Computed values

α-cristobalite SiO2(101) with 4.9 single silanols per nm², etch step (*O)3Si(CH3) + HF(g) + H2O(g) → (*O)3SiF + CH4(g) + H2O(g) (HF replacing CH3, with H2O as the proton's relay), 1.63 nm² cell by r2SCAN+rVV10 (remark: other bonds change too) => calculated E_LUMO − E_HOMO of the reacted thin slab (surface states counted, any gas product removed) 6.61 eV